When Pt₃Mg₂La₃ [P6₃/mcm, #193] is calculated with r2SCAN, the ε2^inter(3 eV) is 11 and the ε2^inter(5 eV) is 7.3.
When Pd₃NiLa₂As₄ [P4̄m2, #115] is calculated with r2SCAN, the ε2^inter(0.5 eV) is 78, the ε2^inter(0.75 eV) is 49, the ε2^inter(1 eV) is 25, the ε2^inter(1.25 eV) is 19, the ε2^inter(1.5 eV) is 13 and the ε2^inter(2 eV) is 13.
We ran r2SCAN on Li2PtIn [F-43m] and found that its average Bader charge of Li is 0.85 e, its average Bader charge of Pt is -1.81 e and its average Bader charge of In is 0.10 e.
We ran r2SCAN on Ir₂PdMgO₆ [Cmmm, #65] and found that its ρλ product along the least favorable axis is 49.6 ×10⁻¹⁶ Ω m² and its degree of spin polarization of the current is -42 %.
We ran r2SCAN on Au₄Ag₅Ca₂ [Fmmm, #69] and found that its density of electronic states at εF is 0.30 per eV per atom.
When C₃H₆O₂ [P2₁/c, #14] is calculated with r²SCAN+rVV10, the band gap pressure coefficient is -66.3 meV/GPa, the calculated band-gap deformation potential dE_g/d ln V is 0.73 eV, the calculated volume deformation potential of the minimum direct band gap is 0.34 eV and the K is 11.1 GPa.
When InMnY₂C [P4/mmm, #123] is calculated with r2SCAN, the L* value is 75, the CIE 1976 a* coordinate is -1, the b* is 1 and the C* value in CIELAB color space is 2.
When Al₃TmC₃ [P6₃/mmc, #194] is calculated with r2SCAN, the mh* (ab plane) is 1.1 m₀ and the m*h,∥c is 0.16 m₀.
When Bi₂InBa₇O₂ [I4/mmm, #139] is calculated with r²SCAN+rVV10, the enthalpy of formation is -1.59 eV per atom.
We ran r²SCAN+rVV10 on Ta₄SrS₈ [P1̄, #2] and found that its shortest Ta–S bond length is 2.45 Å and its shortest Sr–S bond length is 2.82 Å.
When Ti₅GeSb₂ [I4/mcm, #140] is calculated with r2SCAN, the ħω_p is 2.33 eV, the root-mean-square Fermi velocity is 2.12 ×10⁵ m/s, the interconnect figure of merit ρλ is 21.2 ×10⁻¹⁶ Ω m², the smallest principal plasma frequency is 1.90 eV, the max. plasma freq. is 3.01 eV and the ρλ product along the best axis is 14.0 ×10⁻¹⁶ Ω m².
When ordered Rb₀.₅Li₀.₅OsO₄ [C2/m, #12] is calculated with r2SCAN, the enthalpy of formation is -1.35 eV per atom.
When AuLaN [I4/mmm, #139] is calculated with r2SCAN, the mh* (ab plane) is 0.23 m₀ and the m*h,∥c is 40 m₀.
When CsV(C₂O₄)₂·6H₂O [C2/m, #12] is calculated with r²SCAN+U+rVV10, the enthalpy of formation is -1.32 eV per atom.
We ran r²SCAN+rVV10 on U₃PaK₃S₈ [R3̄m, #166] and found that its total magnetic moment per atom is 0.67 μ_B/atom.
When ScLa₂Na₃Te₆ [C2/m, #12] is calculated with r²SCAN+rVV10, the shortest Sc–Te bond length is 2.98 Å, the shortest Na–Te bond length is 3.17 Å and the shortest La–Te bond length is 3.20 Å.